First-principles data

crystal  space group  system  functional  remark  electron effective mass [m₀]
O3-NaCoO2  -  at 10 gigapascals  LDA (VWN)  doubtful  1.10
ordered Sn1.5Si1.5N4  C2  -  DFT-r2SCAN  -  0.27
GeTiO3  Pm-3m  -  AM05  -  0.28
AsI3  R-3  +2% uniaxial strain along [1-100]  rev-vdW-DF2  -  0.48
NaPF4  Cmcm  -  PBE+D3(BJ)  -  1.48
ordered Ge0.5Si0.5O2  P2_1/c  -  GLLB-SC  -  0.39
pre-perovskite PbTiO3  I4/m  +2% uniaxial strain along [001]  DFT-PBE  -  1.08
K3TaO8  I-42m  +1.5% biaxial strain in the (001) plane  r²SCAN+D3(BJ)-ATM  -  1.48
ordered MgS0.5Se0.5  Cm  -  DFT (LDA)  -  0.21
antifluorite K2Se  Fm-3m  +1.5% biaxial strain in the (001) plane  DFT (LDA)  -  0.30
Ga6AlSb7  Imm2  at 6 GPa  DFT-r2SCAN  doubtful  0.14
PbCaZr2O6  I-42m  -  DFT-PBE  doubtful  0.51
AlIn2GaO6  R3  -  DFT-PBE  -  0.20
Mg2ZnO3  P-3m1  +1.2% (0001) biaxial strain  DFT (LDA)  -  0.32
SrS2  I4/mmm  -  DFT-PBEsol  -  0.48
Li8GeO6  P63cm  +3% uniaxial strain along [1-100]  DFT (LDA)  -  0.63